Mn3WO6 (R-3) by r2SCAN+U => formation energy -2.13 eV/atom
Ag3Au3In (P63/m) by r²SCAN => volume 17.9 Å³/atom